## TbRu2B2 [I4/mmm]
HSE12 results
net moment: 1.2 μB/atom

## Cr2TiNbHf2N6 [C2]
r2SCAN meta-GGA results
net moment: 0.4 μB/atom

## TaRhNiLi [I-4m2], on the lattice of TaRhNiCu
DFT (PBEsol) results
net moment: 0.0 μB/atom

## CdRhF6 [R-3], on the lattice of HgRhF6
DFT (PBEsol) results
net moment: 0.1 μB/atom

## L12 Fe3Ga [Pm-3m], +3% shear strain between [001] and [110]
rMS-RPBEl results
net moment: 1.8 μB/atom

## ScFeO3 [Amm2], on the lattice of TiFeO3
mBEEF results
net moment: 1.0 μB/atom

## GdTlS2 [R-3m]
PBEsol+U+SOC results
net moment: 1.7 μB/atom

## ScV3O4Cl4 [Fmm2]
MS1 results
net moment: 0.5 μB/atom

## CdMnSn [P4/nmm]
HISS results
remark: not the ground state
net moment: 0.0 μB/atom

## NiCN2 [R-3m], -4.5% biaxial strain in the (0001) plane, other dimensions held
r²SCAN+rVV10 results
net moment: 0.0 μB/atom

## ScSbNi2O6 [R3]
DFT (PBEsol) results
remark: not the ground state
net moment: 0.4 μB/atom

## HfV2SSe5 [P3m1]
r2SCAN meta-GGA results
net moment: 0.2 μB/atom